crystal; symmetry; theory; ΔE(VB1–VB2) [eV]
AlPNCl5; #2; r2SCAN+rVV10; 0.01